RuNbO4 [#65] | PET-OMat-S (machine-learned potential) | average volume per atom 11.5 Å3/atom
Eu4OBr6 [#186] | PBE+U | ΔEf -2.61 eV per atom
Ca2TiMnO6 [P4/mmm] | revPBE (remark: not the ground state) | net magnetization 0.30 μB per atom
InGa5P6 [#156], shear strain of +5.4% between the [1-100] and [11-20] directions | r2SCAN | electron band mass 0.37 m_e